Computed values

At the r²SCAN+U shifted to the HSE06 gap level, MnBO3 in P-1 shows a calculated optical absorption onset relative to Eg of 0.09 eV, a photon energy hν at the 10 per micron onset of direct absorption of 1.40 eV, an absorption coefficient at 589 nm from direct transitions of 21 per μm and an ideal solar conversion efficiency of a 0.5 micron thick PV cell without phonon-assisted absorption of 30.1 %. According to r²SCAN shifted to the HSE06 gap with spin–orbit coupling, rhombohedral ordered Sn0.8Ge0.2Te0.8Se0.2 in R3m, No. 160 has a calculated optical absorption onset relative to Eg of 0.13 eV, a photon energy hν at the 10 per micron onset of direct absorption of 0.80 eV, an absorption coefficient at 589 nm from direct transitions of 120 per μm and an ideal solar conversion efficiency of a 0.5 micron thick PV cell without phonon-assisted absorption of 1.0 %. According to r²SCAN+rVV10 shifted to the HSE06 gap, monoclinic AgCd3Cl8 in C2/m, No. 12 has a calculated optical absorption onset relative to Eg of 0.29 eV, a photon energy hν at the 10 per micron onset of direct absorption of 1.55 eV, an absorption coefficient at 589 nm from direct transitions of 4.6 per μm and an ideal solar conversion efficiency of a 0.5 micron thick PV cell without phonon-assisted absorption of 25.4 %. At the r²SCAN+rVV10 shifted to the HSE06 gap level, monoclinic TbUSe4 in C2/m, No. 12 (remark: 4f levels left out) shows a calculated optical absorption onset relative to Eg of 0.17 eV, a photon energy hν at the 10 per micron onset of direct absorption of 2.27 eV, an absorption coefficient at 589 nm from direct transitions of 5.2 per μm and an ideal solar conversion efficiency of a 0.5 micron thick PV cell without phonon-assisted absorption of 23.4 %. At the r²SCAN+rVV10 shifted to the HSE06 gap level, tetragonal K2PbSnTe4 in I-42m, No. 121 shows a calculated optical absorption onset relative to Eg of 1.01 eV, a photon energy hν at the 10 per micron onset of direct absorption of 1.94 eV, an absorption coefficient at 589 nm from direct transitions of 44 per μm and an ideal solar conversion efficiency of a 0.5 micron thick PV cell without phonon-assisted absorption of 9.1 %. At the r²SCAN+rVV10 shifted to the HSE06 gap level, monoclinic SnSb4Se7 in P2_1/m, No. 11 shows a calculated optical absorption onset relative to Eg of 0.43 eV, a photon energy hν at the 10 per micron onset of direct absorption of 1.79 eV, an absorption coefficient at 589 nm from direct transitions of 33 per μm and an ideal solar conversion efficiency of a 0.5 micron thick PV cell without phonon-assisted absorption of 16.9 %. At the r²SCAN shifted to the HSE06 gap level, monoclinic Na2Ru2O7 in C2/m, No. 12 shows a calculated optical absorption onset relative to Eg of 0.07 eV, a photon energy hν at the 10 per micron onset of direct absorption of 2.61 eV, an absorption coefficient at 589 nm from direct transitions of 0.00 per μm and an ideal solar conversion efficiency of a 0.5 micron thick PV cell without phonon-assisted absorption of 14.2 %. According to r²SCAN+U shifted to the HSE06 gap, Ba3FeSbO7 in I4mm has a calculated optical absorption onset relative to Eg of 0.77 eV, a photon energy hν at the 10 per micron onset of direct absorption of 4.18 eV, an absorption coefficient at 589 nm from direct transitions of 0.00 per μm and an ideal solar conversion efficiency of a 0.5 micron thick PV cell without phonon-assisted absorption of 1.5 %. According to r²SCAN shifted to the HSE06 gap with spin–orbit coupling, rhombohedral Pb3GeSe4 in R3m, No. 160 has a calculated optical absorption onset relative to Eg of 0.09 eV, a photon energy hν at the 10 per micron onset of direct absorption of 1.28 eV, an absorption coefficient at 589 nm from direct transitions of 35 per μm and an ideal solar conversion efficiency of a 0.5 micron thick PV cell without phonon-assisted absorption of 10.4 %. According to r²SCAN+U shifted to the HSE06 gap, CeUBr2Cl4 in Pm has a calculated optical absorption onset relative to Eg of 0.00 eV, a photon energy hν at the 10 per micron onset of direct absorption of 5.66 eV, an absorption coefficient at 589 nm from direct transitions of 0.00 per μm and an ideal solar conversion efficiency of a 0.5 micron thick PV cell without phonon-assisted absorption of 3.5 %. According to r²SCAN shifted to the HSE06 gap, rhombohedral K2Eu(CO3)2 in R-3m, No. 166 has a calculated optical absorption onset relative to Eg of 0.45 eV, a photon energy hν at the 10 per micron onset of direct absorption of 3.91 eV, an absorption coefficient at 589 nm from direct transitions of 0.00 per μm and an ideal solar conversion efficiency of a 0.5 micron thick PV cell without phonon-assisted absorption of 6.2 %. According to r²SCAN+U shifted to the HSE06 gap, tetragonal La2Co2O7 in I-4, No. 82 has a calculated optical absorption onset relative to Eg of 0.15 eV, a photon energy hν at the 10 per micron onset of direct absorption of 1.39 eV, an absorption coefficient at 589 nm from direct transitions of 33 per μm and an ideal solar conversion efficiency of a 0.5 micron thick PV cell without phonon-assisted absorption of 19.5 %. At the r²SCAN+rVV10 shifted to the HSE06 gap level, orthorhombic Ga2Te2S in Imm2, No. 44 shows a calculated optical absorption onset relative to Eg of 0.27 eV, a photon energy hν at the 10 per micron onset of direct absorption of 2.89 eV, an absorption coefficient at 589 nm from direct transitions of 0.00 per μm and an ideal solar conversion efficiency of a 0.5 micron thick PV cell without phonon-assisted absorption of 11.0 %. According to r²SCAN+rVV10 shifted to the HSE06 gap, monoclinic K3SbCl7 in Cm, No. 8 has a calculated optical absorption onset relative to Eg of 0.10 eV, a photon energy hν at the 10 per micron onset of direct absorption of 0.97 eV, an absorption coefficient at 589 nm from direct transitions of 1.4 per μm and an ideal solar conversion efficiency of a 0.5 micron thick PV cell without phonon-assisted absorption of 10.1 %. At the r²SCAN+rVV10 shifted to the HSE06 gap level, monoclinic BaTa2S6 in C2/m, No. 12 shows a calculated optical absorption onset relative to Eg of 0.16 eV, a photon energy hν at the 10 per micron onset of direct absorption of 2.41 eV, an absorption coefficient at 589 nm from direct transitions of 0.93 per μm and an ideal solar conversion efficiency of a 0.5 micron thick PV cell without phonon-assisted absorption of 18.4 %. According to r²SCAN shifted to the HSE06 gap with spin–orbit coupling, tetragonal Ba4BiTe2Br in I4/mmm, No. 139 has a calculated optical absorption onset relative to Eg of 0.17 eV, a photon energy hν at the 10 per micron onset of direct absorption of 2.11 eV, an absorption coefficient at 589 nm from direct transitions of 9.9 per μm and an ideal solar conversion efficiency of a 0.5 micron thick PV cell without phonon-assisted absorption of 17.9 %. According to r²SCAN shifted to the HSE06 gap, ZnGaON in Pca21 has a calculated optical absorption onset relative to Eg of 0.02 eV, a photon energy hν at the 10 per micron onset of direct absorption of 3.63 eV, an absorption coefficient at 589 nm from direct transitions of 0.00 per μm and an ideal solar conversion efficiency of a 0.5 micron thick PV cell without phonon-assisted absorption of 8.6 %. According to r²SCAN shifted to the HSE06 gap, triclinic Ag5O2(PO4)2 in P-1, No. 2 has a calculated optical absorption onset relative to Eg of 0.06 eV, a photon energy hν at the 10 per micron onset of direct absorption of 1.55 eV, an absorption coefficient at 589 nm from direct transitions of 34 per μm and an ideal solar conversion efficiency of a 0.5 micron thick PV cell without phonon-assisted absorption of 30.3 %. At the r²SCAN+U shifted to the HSE06 gap level, triclinic VOF2 in P1, No. 1 shows a calculated optical absorption onset relative to Eg of 0.20 eV, a photon energy hν at the 10 per micron onset of direct absorption of 2.84 eV, an absorption coefficient at 589 nm from direct transitions of 0.00 per μm and an ideal solar conversion efficiency of a 0.5 micron thick PV cell without phonon-assisted absorption of 9.4 %. At the r²SCAN+rVV10 shifted to the HSE06 gap level, orthorhombic ThTe3 in Cmcm, No. 63 shows a calculated optical absorption onset relative to Eg of 0.71 eV, a photon energy hν at the 10 per micron onset of direct absorption of 1.88 eV, an absorption coefficient at 589 nm from direct transitions of 12 per μm and an ideal solar conversion efficiency of a 0.5 micron thick PV cell without phonon-assisted absorption of 13.6 %. According to r²SCAN+rVV10 shifted to the HSE06 gap, orthorhombic UP2S7 in Fddd, No. 70 has a calculated optical absorption onset relative to Eg of 0.09 eV, a photon energy hν at the 10 per micron onset of direct absorption of 3.75 eV, an absorption coefficient at 589 nm from direct transitions of 0.00 per μm and an ideal solar conversion efficiency of a 0.5 micron thick PV cell without phonon-assisted absorption of 9.6 %. According to r²SCAN shifted to the HSE06 gap with spin–orbit coupling, orthorhombic TlTaSe3 in Pnma, No. 62 has a calculated optical absorption onset relative to Eg of 0.08 eV, a photon energy hν at the 10 per micron onset of direct absorption of 0.98 eV, an absorption coefficient at 589 nm from direct transitions of 11 per μm and an ideal solar conversion efficiency of a 0.5 micron thick PV cell without phonon-assisted absorption of 19.7 %. At the r²SCAN+rVV10 shifted to the HSE06 gap level, monoclinic NbOI3 in C2, No. 5 shows a calculated optical absorption onset relative to Eg of 0.35 eV, a photon energy hν at the 10 per micron onset of direct absorption of 2.14 eV, an absorption coefficient at 589 nm from direct transitions of 7.1 per μm and an ideal solar conversion efficiency of a 0.5 micron thick PV cell without phonon-assisted absorption of 22.5 %. According to r²SCAN+U+rVV10 shifted to the HSE06 gap, monoclinic V3SeBr7 in Cm, No. 8 has a calculated optical absorption onset relative to Eg of 0.06 eV, a photon energy hν at the 10 per micron onset of direct absorption of 2.25 eV, an absorption coefficient at 589 nm from direct transitions of 2.4 per μm and an ideal solar conversion efficiency of a 0.5 micron thick PV cell without phonon-assisted absorption of 20.3 %. At the r²SCAN shifted to the HSE06 gap level, trigonal Y6MnGe2S14 in P3, No. 143 shows a calculated optical absorption onset relative to Eg of 0.02 eV, a photon energy hν at the 10 per micron onset of direct absorption of 3.78 eV, an absorption coefficient at 589 nm from direct transitions of 0.00 per μm and an ideal solar conversion efficiency of a 0.5 micron thick PV cell without phonon-assisted absorption of 7.7 %. At the r²SCAN shifted to the HSE06 gap level, SrAu(SeO3)2 in C2/c shows a calculated optical absorption onset relative to Eg of 0.04 eV, a photon energy hν at the 10 per micron onset of direct absorption of 2.37 eV, an absorption coefficient at 589 nm from direct transitions of 0.00 per μm and an ideal solar conversion efficiency of a 0.5 micron thick PV cell without phonon-assisted absorption of 3.7 %. According to r²SCAN shifted to the HSE06 gap, Zr2Ni2InSb in I-42d has a calculated optical absorption onset relative to Eg of 0.08 eV, a photon energy hν at the 10 per micron onset of direct absorption of 1.24 eV, an absorption coefficient at 589 nm from direct transitions of 48 per μm and an ideal solar conversion efficiency of a 0.5 micron thick PV cell without phonon-assisted absorption of 17.1 %. According to r²SCAN+rVV10 shifted to the HSE06 gap, C4H3CuI2N2 in P21/c has a calculated optical absorption onset relative to Eg of 0.18 eV, a photon energy hν at the 10 per micron onset of direct absorption of 2.16 eV, an absorption coefficient at 589 nm from direct transitions of 2.7 per μm and an ideal solar conversion efficiency of a 0.5 micron thick PV cell without phonon-assisted absorption of 19.1 %. At the r²SCAN+rVV10 shifted to the HSE06 gap level, CdSe in P63/m shows a calculated optical absorption onset relative to Eg of 0.08 eV, a photon energy hν at the 10 per micron onset of direct absorption of 2.86 eV, an absorption coefficient at 589 nm from direct transitions of 3.7 per μm and an ideal solar conversion efficiency of a 0.5 micron thick PV cell without phonon-assisted absorption of 24.0 %. At the r²SCAN+rVV10 shifted to the HSE06 gap level, monoclinic Ba4SbPCl2 in P2/m, No. 10 shows a calculated optical absorption onset relative to Eg of 0.09 eV, a photon energy hν at the 10 per micron onset of direct absorption of 2.12 eV, an absorption coefficient at 589 nm from direct transitions of 9.9 per μm and an ideal solar conversion efficiency of a 0.5 micron thick PV cell without phonon-assisted absorption of 30.0 %. At the r²SCAN+U shifted to the HSE06 gap level, rhombohedral MgNi2IrO6 in R3, No. 146 shows a calculated optical absorption onset relative to Eg of 0.18 eV, a photon energy hν at the 10 per micron onset of direct absorption of 1.09 eV, an absorption coefficient at 589 nm from direct transitions of 42 per μm and an ideal solar conversion efficiency of a 0.5 micron thick PV cell without phonon-assisted absorption of 24.3 %. At the r²SCAN+rVV10 shifted to the HSE06 gap level, rhombohedral ordered Sr0.5Ca0.5Te0.5Se0.5 in R3m, No. 160 shows a calculated optical absorption onset relative to Eg of 0.85 eV, a photon energy hν at the 10 per micron onset of direct absorption of 3.54 eV, an absorption coefficient at 589 nm from direct transitions of 0.00 per μm and an ideal solar conversion efficiency of a 0.5 micron thick PV cell without phonon-assisted absorption of 1.7 %.